Computed values

At the MACE-MPA-0 (machine-learned potential) level, Ti2YN3 (space group P-3m1, #164) shows a shear modulus (Hill average) of 145.5 GPa, a Young's modulus (Hill average) of 362.2 GPa, an elastic constant C11 of 413.0 GPa, an elastic constant C12 of 127.0 GPa, an elastic constant C13 of 153.9 GPa and an elastic constant C33 of 435.4 GPa. According to PET-OMAD-S+D3(BJ) (machine-learned potential), Sn2HfS4Se2 (space group Cm, #8) has a shear modulus (Hill average) of 25.44 GPa, a Young's modulus (Hill average) of 63.76 GPa, a highest zone-centre vibration of the computed cell of 324.6 cm⁻¹, an energy of mixing from Sn3S4Se2 and Hf3S4Se2 in the Cm structure of 43.15 meV/atom and a Poisson's ratio (Hill average) of 0.253. According to PET-MAD-S 1.6 (machine-learned potential), ordered K0.5Cs0.5LiS (space group P4mm, #99) has a shear modulus (Hill average) of 14.59 GPa, a Young's modulus (Hill average) of 36.05 GPa, an elastic constant C11 of 50.75 GPa, an elastic constant C12 of 8.50 GPa, an elastic constant C13 of 13.38 GPa and an elastic constant C33 of 34.23 GPa. At the PET-MAD-S 1.6 (machine-learned potential) level, AgCd3Nb5Ta (space group Amm2, #38) shows a shear modulus (Hill average) of 45.78 GPa, a Young's modulus (Hill average) of 122.0 GPa, a highest zone-centre vibration of the computed cell of 218.0 cm⁻¹, an energy of mixing from Ta6Cd3Ag and Nb6Cd3Ag in the Amm2 structure of -3.595 meV/atom, a Poisson's ratio (Hill average) of 0.333 and a longitudinal speed of sound in a polycrystal of 4.347 km/s. At the Hartree-Fock level, AlGaSrTe4 (space group P4/nbm, #125) shows a shear modulus (Hill average) of 11.70 GPa, a Young's modulus (Hill average) of 29.55 GPa, an elastic constant C11 of 26.56 GPa, an elastic constant C12 of 17.78 GPa and an elastic constant C13 of 9.17 GPa. According to PBEsol, Ga2In2NSb3 (space group Pmm2, #25) has a shear modulus (Hill average) of 22.18 GPa, a Young's modulus (Hill average) of 58.65 GPa, a highest zone-centre vibration of the computed cell of 482.0 cm⁻¹, a Poisson's ratio (Hill average) of 0.322, a longitudinal speed of sound in a polycrystal of 3.743 km/s and a transverse speed of sound in a polycrystal of 1.918 km/s. At the PET-MAD-S 1.6 (machine-learned potential) level, LuGe2TaO8 (space group I-4) shows a shear modulus (Hill average) of 92.30 GPa, a Young's modulus (Hill average) of 242.0 GPa, an elastic constant C11 of 409.4 GPa, an elastic constant C12 of 168.6 GPa, an elastic constant C13 of 128.7 GPa and an elastic constant C33 of 290.0 GPa. At the PET-MAD-S 1.6 (machine-learned potential) level, AlAg2F5 (space group Immm, #71) shows a shear modulus (Hill average) of 22.83 GPa, a Young's modulus (Hill average) of 62.09 GPa, a Poisson's ratio (Hill average) of 0.360, a longitudinal speed of sound in a polycrystal of 4.379 km/s, a transverse speed of sound in a polycrystal of 2.050 km/s and an elastic Debye temperature of 292.9 K. According to MACE-MPA-0 (machine-learned potential), Sn2RuNiLa (space group I-4m2, #119) has a shear modulus (Hill average) of 18.05 GPa, a Young's modulus (Hill average) of 50.80 GPa, an elastic constant C11 of 95.07 GPa, an elastic constant C12 of 84.65 GPa, an elastic constant C13 of 89.52 GPa and an elastic constant C33 of 118.3 GPa. According to EAM (force field), Ni2Mo (space group P6/mmm, #191) has a shear modulus (Hill average) of 48.42 GPa, a Young's modulus (Hill average) of 129.2 GPa, an elastic constant C11 of 222.5 GPa, an elastic constant C12 of 102.7 GPa, an elastic constant C13 of 65.64 GPa and an elastic constant C33 of 255.9 GPa. At the PET-OMat-S (machine-learned potential) level, ordered Mg0.2Zn0.8S0.8Se0.2 (space group Imm2, #44) shows a shear modulus (Hill average) of 28.80 GPa, a Young's modulus (Hill average) of 74.95 GPa, a Poisson's ratio (Hill average) of 0.301, a longitudinal speed of sound in a polycrystal of 5.149 km/s, a transverse speed of sound in a polycrystal of 2.746 km/s and an elastic Debye temperature of 328.8 K. According to PET-OMAD-S (machine-learned potential), Cu2Ba (space group Fd-3m, #227) has a shear modulus (Hill average) of 6.52 GPa, a Young's modulus (Hill average) of 18.69 GPa, an elastic constant C11 of 56.08 GPa, an elastic constant C12 of 41.62 GPa, an elastic constant C44 of 6.09 GPa and a Poisson's ratio (Hill average) of 0.433. According to PET-OMat-S (machine-learned potential), PbSi5C6 (space group P-4m2, #115) has a shear modulus (Hill average) of 145.4 GPa, a Young's modulus (Hill average) of 344.1 GPa, an elastic constant C11 of 417.2 GPa, an elastic constant C12 of 22.09 GPa, an elastic constant C13 of 107.6 GPa and an elastic constant C33 of 321.5 GPa. According to r2SCAN, ordered In1.5Al0.5SbTe3 (space group C2/m, #12) has a shear modulus (Hill average) of 19.46 GPa, a Young's modulus (Hill average) of 48.63 GPa, a highest zone-centre vibration of the computed cell of 189.1 cm⁻¹, an energy of mixing from InSbTe2 and InAlTe2 in the R-3m structure of 11.51 meV/atom, a Poisson's ratio (Hill average) of 0.249 and a longitudinal speed of sound in a polycrystal of 3.077 km/s. According to PBEsol, Sc2BaSnO6 (space group R3) has a shear modulus (Hill average) of 64.83 GPa, a Young's modulus (Hill average) of 168.6 GPa, an elastic constant C11 of 256.7 GPa, an elastic constant C12 of 103.8 GPa and an elastic constant C13 of 85.97 GPa. At the PET-OMat-S (machine-learned potential) level, PbFe2Ba3O9 (space group P-3m1, #164) (remark: not the ground state) shows a shear modulus (Hill average) of 66.41 GPa, a Young's modulus (Hill average) of 164.6 GPa, an elastic constant C11 of 196.2 GPa, an elastic constant C12 of 61.97 GPa, an elastic constant C13 of 58.37 GPa and an elastic constant C33 of 198.0 GPa. At the PET-OMAD-S (machine-learned potential) level, ordered Mg0.2Cd0.4Hg0.4S (space group Imm2, #44) shows a shear modulus (Hill average) of 15.74 GPa, a Young's modulus (Hill average) of 43.33 GPa, a Poisson's ratio (Hill average) of 0.376, a longitudinal speed of sound in a polycrystal of 3.799 km/s, a transverse speed of sound in a polycrystal of 1.692 km/s and an elastic Debye temperature of 195.8 K. According to PET-MAD-S 1.6 (machine-learned potential), Ru2ZrSb (space group P4/mmm, #123) has a shear modulus (Hill average) of 75.25 GPa, a Young's modulus (Hill average) of 196.2 GPa, an elastic constant C11 of 244.2 GPa, an elastic constant C12 of 137.7 GPa, an elastic constant C13 of 111.3 GPa and an elastic constant C33 of 289.0 GPa. According to PET-OMat-S (machine-learned potential), Pt2Hf (space group I4/mmm, #139) has a shear modulus (Hill average) of 58.13 GPa, a Young's modulus (Hill average) of 158.3 GPa, an elastic constant C11 of 227.5 GPa, an elastic constant C12 of 188.6 GPa, an elastic constant C13 of 145.2 GPa and an elastic constant C33 of 302.7 GPa. At the PET-OMat-S (machine-learned potential) level, Ag4ScY (space group Cmmm, #65) shows a shear modulus (Hill average) of 30.60 GPa, a Young's modulus (Hill average) of 81.24 GPa, a Poisson's ratio (Hill average) of 0.327, a longitudinal speed of sound in a polycrystal of 3.939 km/s, a transverse speed of sound in a polycrystal of 1.995 km/s and an elastic Debye temperature of 243.9 K. According to HSE12s, AlNi2Cu3 (space group P6/mmm) has a shear modulus (Hill average) of 50.27 GPa, a Young's modulus (Hill average) of 133.9 GPa, an elastic constant C11 of 207.6 GPa, an elastic constant C12 of 121.2 GPa, an elastic constant C13 of 71.56 GPa and an elastic constant C33 of 246.8 GPa. According to EAM (force field), PtCuAl2 (space group I-4m2) has a shear modulus (Hill average) of 47.68 GPa, a Young's modulus (Hill average) of 128.9 GPa, an elastic constant C11 of 192.3 GPa, an elastic constant C12 of 124.3 GPa, an elastic constant C13 of 124.8 GPa and an elastic constant C33 of 172.3 GPa. At the PET-OMat-S (machine-learned potential) level, GaNb6Ti (space group Amm2, #38) shows a shear modulus (Hill average) of 27.62 GPa, a Young's modulus (Hill average) of 78.06 GPa, a Poisson's ratio (Hill average) of 0.413, a longitudinal speed of sound in a polycrystal of 4.867 km/s, a transverse speed of sound in a polycrystal of 1.874 km/s and an elastic Debye temperature of 242.3 K. At the r2SCAN level, SeO2 (space group P212121, #19) shows a shear modulus (Hill average) of 17.91 GPa, a Young's modulus (Hill average) of 41.35 GPa, a Poisson's ratio (Hill average) of 0.154, a longitudinal speed of sound in a polycrystal of 3.265 km/s, a transverse speed of sound in a polycrystal of 2.087 km/s and an elastic Debye temperature of 277.2 K.